DFT results

compound  symmetry  theory  magnetization M [Bohr magnetons per atom]
Co5Ga4Ge  R-3m, rhombohedral  DFT (r2SCAN)  0.00